r²SCAN predicts that a (100) slab of orthorhombic MgGeN$_2$ has an ionization potential of 5.0 eV.